First-principles data

At the DFT-LDA level, a sheet of SnO (Pmn2_1, No. 31) (3 layers) shows a conduction-band effective mass of 0.32 m_e.
According to LAK, Al5In3Ga2As10 (Pm, No. 6) has a conduction-band effective mass of 0.10 m_e.
At the GLLB-SC level, a sheet of WMoSe4 (Pmma) (2 layers) (remark: doubtful) shows a conduction-band effective mass of 0.71 m_e.
At the GGA-PBE level, GaAl5PSb2As3 (Pm) shows a conduction-band effective mass of 0.11 m_e.
According to r2SCAN+D3(BJ), a sheet of PbHgTe2 (R3m, No. 160) (1 layer) has a conduction-band effective mass of 0.08 m_e.
According to r2SCAN meta-GGA, ordered Sn0.5Si0.5O2 (Pc, No. 7) has a conduction-band effective mass of 0.62 m_e.
According to GLLB-SC, Sn2Pb2Ge4SeS7 (Cm) has a conduction-band effective mass of 0.36 m_e.
At the r2SCAN meta-GGA level, ScAl2In3N6 (P2/m, No. 10) shows a conduction-band effective mass of 0.20 m_e.
At the GGA-PBEsol level, a sheet of hexagonal MoTe2 (2 layers) shows a conduction-band effective mass of 0.54 m_e.
At the revPBE+D3(BJ) level, Li4Ag4SO3 (Imm2, No. 44) shows a conduction-band effective mass of 0.50 m_e.
At the LAK level, IrSbS (Pmn2_1, No. 31) shows a conduction-band effective mass of 0.53 m_e.
According to GGA-PBEsol, Mg4SnSiO8 (F-43m) has a conduction-band effective mass of 0.33 m_e.
At the GGA-PBEsol level, AlIn5P3As3 (Cm, No. 8) (remark: doubtful: the gap is so narrow that the bands may be inverted) shows a conduction-band effective mass of 0.03 m_e.
At the GGA-PBEsol level, CsAg3Cl4 (Pm-3m, No. 221) shows a conduction-band effective mass of 0.28 m_e.
According to r2SCAN meta-GGA, Zn2Sn2AsP3 (C2) has a conduction-band effective mass of 0.08 m_e.
At the r2SCAN+rVV10 level, Hf2N2ClBr (R3m, No. 160) shows a conduction-band effective mass of 0.90 m_e.
According to DFT-LDA, In2Ga6P6SbAs (P1, No. 1) has a conduction-band effective mass of 0.06 m_e.
At the r2SCAN+D3(BJ) level, β-GaS (P63/mmc) shows a conduction-band effective mass of 0.56 m_e.
At the GGA-PBE level, YScGa2O6 (R3, No. 146) shows a conduction-band effective mass of 0.40 m_e.
At the r2SCAN meta-GGA level, Ge4Bi3SbTe10 (Pm, No. 6) (remark: doubtful: the gap is so narrow that the bands may be inverted) shows a conduction-band effective mass of 0.08 m_e.
According to rSCAN, Al8AsP3Sb4 (R3m, No. 160) has a conduction-band effective mass of 0.27 m_e.
At the r2SCAN meta-GGA level, HfSnW2O10 (Pm) (remark: doubtful) shows a conduction-band effective mass of 1.03 m_e.
According to PBE+D3(BJ), CdI2-type HfS2 has a conduction-band effective mass of 0.55 m_e.
According to GGA-PBE, Mg2Cd4SSe5 (P3m1, No. 156) has a conduction-band effective mass of 0.12 m_e.
At the PBE+D3(BJ) level, a sheet of LiAuI4 (P2_1/c, No. 14) (2 layers) shows a conduction-band effective mass of 1.55 m_e.
According to RPBE, CsRbPtCl6 (F-43m, No. 216) has a conduction-band effective mass of 1.17 m_e.
According to DFT-LDA, Sc2AlGaN4 (Cm, No. 8) has a conduction-band effective mass of 0.38 m_e.
At the SCAN level, NaLiO8Cl2 (Amm2) (remark: doubtful: the cell isn't fully relaxed) shows a conduction-band effective mass of 0.67 m_e.
At the GGA-PBE level, LaLu5ScAlO12 (Cm, No. 8) shows a conduction-band effective mass of 0.43 m_e.
According to GGA-PBEsol, CsSrBr2Cl (Pm, No. 6) has a conduction-band effective mass of 0.37 m_e.
According to RPBE, PtGeO3 (Cc, No. 9) has a conduction-band effective mass of 0.75 m_e.
According to GGA-PBEsol, CsKRb2Zr2F12 (P3m1, No. 156) has a conduction-band effective mass of 3.31 m_e.